Compound, Case, Functional, Remark, Result
amorphous indium gallium oxide with an atomic In:Ga ratio of 1:2, "O atom (bonded to 2 In and 2 Ga at 1.87 to 2.34 Å), defect-free, quenched sample 5", r2SCAN with semicore states, such values missed their lab check; a learned potential made the glass, C_Q (e²qQ/h) of ¹⁷O -2.74 MHz
amorphous In-Ga oxide (In:Ga = 1:5), "O atom (bonded to 1 In and 3 Ga; to 1 In and 2 Ga without the defect; 2.65 Å from the defect) at interstitial H (charge -1; as a hydroxyl; nearest metals Ga at 2.6 Å, Ga at 2.7 Å, Ga at 2.8 Å, Ga at 2.9 Å and Ga at 3.0 Å)", r²SCAN, "such values missed their lab check; a learned potential made the glass; metals trap two of the electrons, and in HSE06 such forms are almost never as stable as charge +1; includes a lasting rearrangement of the glass", C_Q (e²qQ/h) of ¹⁷O 3.51 MHz; ηQ 0.89
amorphous In-Ga-Zn oxide (In:Ga:Zn = 1:3:6), "O atom (bonded to 4 Zn at 1.92 to 2.01 Å), defect-free, quenched sample 5", r2SCAN with semicore states, such values missed their lab check; a learned potential made the glass, C_Q (e²qQ/h) of ¹⁷O 1.14 MHz
amorphous gallium zinc oxide with an atomic Ga:Zn ratio of 2:1, "O atom (bonded to 3 Ga; 2.96 Å from the defect) at an O vacancy holding two H (charge +2; as one H on metal and a hydroxyl; the missing O was bonded to 2 Ga and 1 Zn; nearest metals Ga at 1.8 Å, Ga at 1.9 Å, Zn at 3.2 Å, Ga at 3.4 Å and Ga at 3.5 Å)", HSE06 on r2SCAN geometries, such values missed their lab check; a learned potential made the glass, C_Q (e²qQ/h) of ¹⁷O 4.78 MHz
"amorphous multicomponent oxide with In, Ga and Zn cations in a mole ratio of 5:1:3", "O atom (bonded to 2 In and 1 Zn at 1.91 to 2.02 Å), defect-free, quenched sample 5", LAK on r2SCAN geometries, such values missed their lab check; a learned potential made the glass, C_Q (e²qQ/h) of ¹⁷O 5.17 MHz
"amorphous multicomponent oxide with In, Ga and Zn cations in a mole ratio of 3:2:1", "O atom (bonded to 2 In and 2 Ga; 2.96 Å from the defect) at an O vacancy holding one H (charge +1; as H on metal; the missing O was bonded to 1 In, 1 Ga and 1 Zn; nearest metals Ga at 1.7 Å, In at 2.0 Å, Zn at 3.2 Å, Ga at 3.2 Å and In at 3.7 Å)", r²SCAN, such values missed their lab check; a learned potential made the glass; includes a lasting rearrangement of the glass, C_Q (e²qQ/h) of ¹⁷O -2.97 MHz; ηQ 0.63
amorphous InGaZnO₄ (a-InGaZnO₄), "O atom (neighbours Zn at 1.95 Å (which has 4 O), Ga at 1.95 Å (4 O), Zn at 1.97 Å (4 O), Ga at 2.03 Å (4 O); 2.38 Å from the defect) at an O vacancy holding one H (charge -1; as H on metal; the missing O was bonded to 2 Ga and 1 Zn; nearest metals Ga at 1.4 Å, Zn at 1.9 Å, Ga at 2.3 Å, Ga at 3.0 Å and Zn at 3.4 Å)", r²SCAN, "such values missed their lab check; a learned potential made the glass; it may ionize in a larger cell; metals trap two of the electrons, and in HSE06 such forms are almost never as stable as charge +1", C_Q (e²qQ/h) of ¹⁷O 2.24 MHz; ηQ 0.51
amorphous gallium zinc oxide with an atomic Ga:Zn ratio of 5:1, "O atom (bonded to 3 Ga at 1.84 to 2.07 Å), defect-free, quenched sample 7", r2SCAN with semicore states, such values missed their lab check; a learned potential made the glass, C_Q (e²qQ/h) of ¹⁷O 5.17 MHz
amorphous indium gallium oxide with an atomic In:Ga ratio of 2:1, "O atom (bonded to 2 In and 1 Ga; to 2 In and 2 Ga without the defect; 3.19 Å from the defect) at an O vacancy holding two H (charge +2; as one H on metal and a hydroxyl; the missing O was bonded to 2 In and 1 Ga; nearest metals Ga at 1.9 Å, In at 2.2 Å, In at 2.2 Å, In at 3.4 Å and In at 3.7 Å)", HSE06 on r2SCAN geometries, such values missed their lab check; a learned potential made the glass, C_Q (e²qQ/h) of ¹⁷O 3.85 MHz
"amorphous multicomponent oxide with In, Ga and Zn cations in a mole ratio of 1:2:1", "O atom (bonded to 1 In and 2 Ga at 1.82 to 2.18 Å), defect-free, quenched sample 5", r2SCAN with semicore states, such values missed their lab check; a learned potential made the glass, C_Q (e²qQ/h) of ¹⁷O 5.17 MHz
amorphous indium zinc oxide with an atomic In:Zn ratio of 2:1, "O atom (neighbours In at 2.07 Å (which has 5 O), In at 2.10 Å (5 O), In at 2.13 Å (5 O); 2.63 Å from the defect) at an O vacancy (charge 0; the missing O was bonded to 3 In and 1 Zn; nearest metals In at 1.6 Å, In at 2.1 Å, In at 2.4 Å, Zn at 2.7 Å and In at 3.7 Å)", r²SCAN, such values missed their lab check; a learned potential made the glass; it may ionize in a larger cell, C_Q (e²qQ/h) of ¹⁷O 4.53 MHz; ηQ 0.44
"amorphous multicomponent oxide with In, Ga and Zn cations in a mole ratio of 3:1:1", "O atom (bonded to 3 In and 1 Ga; 3.42 Å from the defect) at interstitial H (charge +1; as a hydroxyl; nearest metals Zn at 2.2 Å, In at 2.4 Å, In at 2.6 Å, Ga at 2.6 Å and In at 2.9 Å)", LAK on r2SCAN geometries, such values missed their lab check; a learned potential made the glass, C_Q (e²qQ/h) of ¹⁷O -2.49 MHz